We ran DFT (PBEsol) on V₆WSn intermetallic [Pm3̄, cubic] and found that its bulk modulus B_0 is 198 GPa.
When the strontium calcium gallium arsenide SrCa₅Ga₄As₈ [C2, monoclinic] is calculated with PET-MAD-S 1.6 (machine-learned potential), the bulk modulus B_0 is 49 GPa.
When Au2NiSn [P4/mmm] is calculated with MACE-MPA-0 (machine-learned potential), the bulk modulus B_0 is 112 GPa.
When the rubidium silver thorium oxide Rb₂Ag₂ThO₄ [C2/m, monoclinic] is calculated with SevenNet-l3i5 (machine-learned potential), the bulk modulus B_0 is 48 GPa.